Computed values

Compound & Symmetry & Case & Functional & Remark & 0/-1 charge-state transition energy at the dislocation core, referenced to the bulk valence band edge [eV] & Charge transition level ε(+1/0) in the bulk, relative to the VBM [eV] & Charge transition level ε(0/-1) in the bulk, relative to the VBM [eV] & Charge transition level ε(-1/-2) in the bulk, relative to the VBM [eV] \\
\hline
Si & Fd-3m, #227 & substitutional Cd on the Si site at the 90° Shockley partial dislocation, Burgers vector 1/6⟨112⟩, line along ⟨110⟩, glide plane (111), core structure: glide set, with the double-period reconstruction, one defect per 15.4 Å of line & DFT-r2SCAN & not checked against measurements & 0.51 & 0.07 & 0.30 & 0.63 \\